DFT results

Task: estimate the DFT-r2SCAN result for SrLa2Se4 in I-42d.
Answer: electronic permittivity by r2SCAN 7.43

Task: estimate the DFT-r2SCAN result for Ba3CdNb2O9 in P-3m1.
Answer: electronic permittivity by r2SCAN 4.62

Task: estimate the DFT-r2SCAN result for Ca2Ti3O8 in C2/m.
Answer: electronic permittivity by r2SCAN 4.46

Q: What does DFT-r2SCAN give for LaZnPO in P4/nmm?
A: The electronic permittivity by r2SCAN is 8.22.

Q: What does DFT-r2SCAN give for In2Te2S in Imm2?
A: The electronic permittivity by r2SCAN is 7.79.

Task: estimate the DFT-r2SCAN result for BaBi2O6 in P-31m.
Answer: electronic permittivity by r2SCAN 3.98

Q: What does DFT-r2SCAN give for YHS in P-6m2?
A: The electronic permittivity by r2SCAN is 7.02.

Task: estimate the DFT-r2SCAN result for KLiTe in P4/nmm.
Answer: electronic permittivity by r2SCAN 4.10

Task: estimate the DFT-r2SCAN result for ZnCN2 in I-42d.
Answer: electronic permittivity by r2SCAN 3.51

Q: What does DFT-r2SCAN give for HfSiO4 in I41/amd?
A: The electronic permittivity by r2SCAN is 3.71.
When HfSiO4 (phase not stated) is measured, the electronic permittivity is 3.8.

Task: estimate the DFT-r2SCAN result for MgHgZn2S4 in I-42m.
Answer: electronic permittivity by r2SCAN 5.51

Task: estimate the DFT-r2SCAN result for BiScO3 in R3c.
Answer: electronic permittivity by r2SCAN 5.43